RPBE//rev-vdW-DF2 run on MoH(cyclo[CCHCHCHCH])(CO)3 adsorbed on Mo(110) (remark: the same calculation in rev-vdW-DF2 missed its lab check; some starts fell apart, so it may be short-lived) finished: formation energy (reference phases: Mo(s), CH₄(g), H₂O(g), H₂(g)) = 10.08 eV
rev-vdW-DF2 run on solid Mo(C4H6)3 (C4H6 has SMILES C=CC=C), type: molecular crystal, space group: P63/m, Z (primitive): 2, model: ordered (actual crystal disordered) finished: mass density = 1.656 g/cm3, lattice constant a = 7.237 Å, lattice constant c = 11.415 Å, lowest zone-centre optical phonon wavenumber = 37 1/cm
RPBE ΔSCF on r²SCAN+rVV10 geometries run on bare NiSi(010), in the setting Pnma, whose b is the shortest axis, N atom (in NH2; bonded to 2 H, and to Si of the surface; donating an H bond to N; one of 2 alike) of reacted N2H4 (split into 2 × NH2 (on Si)), coverage 0.89 per nm² (remark: not checked against measurements; the thin slab distorts; the surface is metastable, as it has a lower form; other products may be lower) finished: N 1s core-level shift relative to N bonded to 2 H and one N in gas-phase N₂H₄ after adding the work function of the adsorbate-free surface = -3.67 eV
r2SCAN run on wurtzite ZnO with 50% Mg on the cation sublattice, the Mg atoms occupying only every other basal plane, fully relaxed Zn₂₄Mg₂₄O₄₈ supercell (remark: not checked against measurements) finished: clamped static relative permittivity perpendicular to the c axis = 6.97, c-axis static dielectric constant, strain-clamped = 7.56
r²SCAN on HSE06 geometries run on diamond cubic Si (space group Fd-3m), Ta on Si's site, charge -1, spin 1, about Td symmetry, nucleus: Si with 4 Si at 2.35 to 2.36 Å, 7.72 Å from the atom with the most spin, mean of 12 alike finished: spin-up minus spin-down electron count in the atom's Voronoi cell = 0.002 electrons
RPBE run on half-Heusler MgPdSb (space group F-43m) (remark: not checked against measurements) finished: electron-phonon interaction constant lambda = 0.371, electron–phonon transport coupling parameter = 0.370, Allen-Dynes logarithmic average phonon frequency = 12.1 meV
HSE06 run on F on O's site in amorphous InGaZnO4 (cooled at 270 K/ps), at an O site originally bonded to Ga at 1.84 Å, Zn at 1.98 Å, Zn at 2.15 Å, In at 2.20 Å, Fermi level at the conduction band minimum, against ½F2 and ½O2 (remark: a learned potential made the glass; not checked against measurements; one site in one model) finished: formation energy in charge state +1 = -0.35 eV, formation energy in charge state -1 = 0.45 eV
HSE06 run on wurtzite aluminum nitride (space group P6₃mc, no. 186), N antisite on the Al site, charge -3, spin 1/2, about C1 symmetry, nucleus: N with 4 Al at 1.80 to 2.10 Å, 2.83 Å from the atom with the most spin finished: ¹⁴N principal hyperfine coupling constant (smallest in magnitude) = 3.06 MHz, intermediate-magnitude principal value of the ¹⁴N hyperfine tensor = 3.07 MHz, principal ¹⁴N hyperfine coupling constant of largest magnitude = 6.16 MHz, core contribution to A_iso(¹⁴N) = -0.86 MHz
PBE0-D4//rev-vdW-DF2 run on bulk solid SiCl₄, hypothetical P21/c molecular crystal with 4 formula units in the primitive cell, packing taken from the Ge analog (remark: the same calculation in rev-vdW-DF2 missed its lab check on differences between like compounds) finished: energy of sublimation in the static-lattice approximation = 53.2 kJ mol⁻¹, ΔH_subl at T = 298 K = 48.3 kJ mol⁻¹, D4 dispersion contribution to the static sublimation energy = 62.1 kJ mol⁻¹
HSE06 run on N DB (neighbors: 2 Ga, 1 Al) with H added, close to the interface between Al₂O₃ and Al₀.₂₅Ga₀.₇₅N(0001), 1.3 Å inside Al₀.₂₅Ga₀.₇₅N from interface 2, Al₂O₃/Al₀.₂₅Ga₀.₇₅N on the (0001̄) N face (remark: one site in one model; a lower structure may be missing; not checked against measurements) finished: dissociation energy for release of a free H atom, defect charge q = 0 in both initial and final states = 4.81 eV, energy gain upon attaching an isolated hydrogen atom with the electron chemical potential at the VBM of Al₀.₂₅Ga₀.₇₅N = 4.81 eV, H removal energy referenced to the free atom at E_F = (E_c + E_v)/2 of Al₀.₂₅Ga₀.₇₅N (positive if bound) = 4.51 eV, E_b vs. free H atom (E_F = E_c of Al₀.₂₅Ga₀.₇₅N, > 0 if bound) = 2.66 eV
RPBE//r²SCAN+rVV10 run on adsorbate-free amorphous Al₂O₃, reaction Al* + 3 CH3OH(g) → Al vacancy holding 3 H + Al(OCH3)3(g) at a top Al atom (originally bonded to 3 O), 1.11 nm² supercell (remark: r2SCAN+rVV10 missed its lab check on which materials etch; one patch of a glass that a learned potential made) finished: ΔE_overall per atom removed = -0.75 eV
RPBE//rev-vdW-DF2 run on reaction cyclo[CH2CH2CH2CH2CH]* → cyclo[CH2CH2CH2CHCH]* + H* on Si-terminated TiSi(210) (axes b < c < a) finished: activation energy from the adsorbed reactant = 0.65 eV